Calculated properties

InGeS (space group #156)
functional: r2SCAN+rVV10
bulk modulus: 31 GPa

Y3Si6N11 (space group #100)
functional: r²SCAN
bulk modulus: 153 GPa

W4Al3B4 (space group #71)
functional: GGA-PBEsol
bulk modulus: 253 GPa

RuO2 (space group Pa-3)
functional: r²SCAN
bulk modulus: 267 GPa
experiment: bulk modulus 399 GPa (cubic Pa-3)

Ba2Ir2Ge (space group #71)
functional: r²SCAN
bulk modulus: 64 GPa

thallium antimony sulfide (space group #2)
functional: r²SCAN
bulk modulus: 19 GPa

Tl5SrTiVS8 (space group #4)
functional: r2SCAN+rVV10
bulk modulus: 25 GPa

Ag3Sn3Ge2P6 (space group #217)
functional: r2SCAN+rVV10
bulk modulus: 66 GPa

nitrosonium hexafluoroarsenate (space group #1)
functional: r2SCAN+rVV10
bulk modulus: 23 GPa

ScZrPd6 (space group #123)
functional: r²SCAN
bulk modulus: 173 GPa

In4Se2S (space group Pnnm)
functional: r2SCAN+rVV10
bulk modulus: 35 GPa

TaBeB (space group I-4m2)
functional: r²SCAN
bulk modulus: 254 GPa